DFT results

A Zn atom (bonded to 4 O; 3.26 Å from the defect) at interstitial H (charge -1; as H on metal; nearest metals In at 1.7 Å, Ga at 2.7 Å, Zn at 3.0 Å, Zn at 3.3 Å and Ga at 3.5 Å) in low-density amorphous InGaZnO4 (5.24 g/cm³) was studied in DFT-r2SCAN (remark: not checked against measurements; a learned potential made the glass; usually not the lowest form at this charge; without the cell's charged background, about 0.2 eV higher per unit of positive charge; with the core hole its sign may differ), where its Zn 1s XPS binding energy shift (initial-state approximation) referenced to the mean of all Zn sites in the defect-free film equals 0.00 eV and its defect-induced initial-state shift in the Zn 1s binding energy of the same atom equals 0.08 eV.